Calculations on the aqueous conversion of [Fe(OH)2(H2O)4]⁺ (distorted octahedral, sextet) to [Fe(OH)2(H2O)3]⁺ (trigonal bipyramidal, sextet) (balanced with H2O(l)) with PBE0-D3(BJ)/SMD//B3LYP-D4 with no outer waters (remark: not checked against measurements) yield a standard Gibbs energy change at 25 °C of 2.7 kJ/mol.
Calculations on polar orthorhombic (Pca21) Hf0.5Zr0.5O2 with Se on 3.12% of the anion sites (zero stress, one Hf16Zr16O62Se2 special quasirandom structure (SQS)) with r2SCAN+rVV10 (remark: not checked against measurements) yield a unit-cell edge length a of 5.289 Å, a unit-cell dimension along the b axis of 5.087 Å and a c-axis lattice constant of 5.087 Å.
With HSE06, we obtain for Pca21 Al:HfO2 (12.5% Al on the cation sublattice, 3.12% compensating V_O on the O sublattice, dopants filling adjacent (001) cation planes in sequence) (no external stress, supercell composition Hf28Al4O62) (remark: not checked against measurements) a calculated Eg (counting any defect levels) of 5.60 eV.
Calculations on a substitutional Cr impurity at the Ga site (Cr_Ga) in beta-Ga2O3 [#12] (Ga site with 6 O ligands, mean bond length 2.00 Å, net spin moment 1 μB when the charge is +2 and 2 μB when it is +1, metastable geometry at charge +2) with HSE06 (remark: may be a broken-symmetry spin state; such values missed their lab check) yield a free-to-bound emission linewidth at 0 K (electron capture in charge state +2) of 0.68 eV.
With r2SCAN+rVV10//rev-vdW-DF2, we obtain for TiBr4 bound to the Si-terminated (210) face of TiSi (unit cell with b < c < a) (remark: the same calculation in rev-vdW-DF2 missed its lab check on binding energies) a G_ads (harmonic), 10 Pa, 200 °C of -1.14 eV, a G_ads (harmonic), 10 Pa, 300 °C of -0.87 eV and a G_ads (harmonic), 10 Pa, 400 °C of -0.60 eV.
Calculations on the S-H pair (S_O–H_i) in quartz (SiO2) [#154] (charge -1, atom: Si with 1 H at 1.48 Å, 3 O at 1.64 to 1.66 Å and 1 S at 2.40 Å, 1.5 Å from the defect) with r2SCAN yield a ground-state Bader charge of Si of 3.09 e and a Bader charge difference Δq of Si (defective minus pristine crystal) of -0.14 e.
Calculations on MoCl5 adsorbed on a full inhibitor layer of aniline (bound by aniline → C6H6N* + ½ H2; 2.0 per nm²), less one molecule per cell, on clean (110) facet of W (surface cell area 1.48 nm²) with rev-vdW-DF2//r2SCAN+rVV10 (remark: not checked against measurements) yield a non-dissociative adsorption energy (negative if bound) of -6.60 eV.
With r2SCAN+rVV10, we obtain for monoclinic (P21/c) Hf0.5Zr0.5O2 with Zn on 6.25% of the cation sites and compensating vacancies on 3.12% of the O sites (stress-free, one quasi-random Hf15Zr15Zn2O62 cell) a mean atomic charge of Zn from Bader analysis of 1.38 e, a mean atomic charge of Hf from Bader analysis of 2.72 e, a mean atomic charge of Zr from Bader analysis of 2.67 e and a mean atomic charge of O from Bader analysis of -1.35 e.
With r2SCAN, we obtain for Ti impurity at the bcc-Mo Σ11(113)[1-10] STGB (A = 0.99 nm² per solute) (remark: not checked against measurements) a free surface segregation energy E_seg (bulk Mo substitutional reference, most stable site on either fracture surface, exothermic negative) of -0.04 eV.
Calculations on the reaction Al-O + HF → Al-F + H-O of one molecule with one Al-O bond in Zr2Al2O7 in non-crystalline form (for cleavage of one 1.76 Å bond chosen for its low final-state energy, with attack on Al bound to 4 O and the leaving O bridging 3 Al at 116° and 141° to the cleaved bond) with r2SCAN+rVV10 (remark: this method missed its lab check on reaction energies; a learned potential made the glass; other bonds change too; the search is unsure in glasses with a metal; the molecule splits at another bond first; the attacked bond doesn't fully break) yield a ΔrE relative to the infinitely separated molecule and glass, negative if exoergic of -1.34 eV.
Calculations on the reaction RhH(PF3)4* → RhH(PF3)3* + PF3* on Si-terminated MnP-type RhSi(011) (axes b < a < c) precovered with 5.1 I per nm² (supercell area of 1.58 nm²) with rev-vdW-DF2 (remark: this method missed its lab check on clean surfaces' barriers; the layer rearranges into a higher form than its reference, and a lower one may exist; the search may have missed a lower arrangement of the layer; the clean surface was searched harder than the layer; it binds differently on the clean surface) yield a change in transition-state energy from the clean surface, with both energies relative to the gas of 0.79 eV.
Calculations on Os [#194] with r2SCAN (remark: not checked against measurements) yield a bulk Sharvin conductance per unit area in the [11-20] direction at 300 K of 1.17 ×10¹⁵ S/m².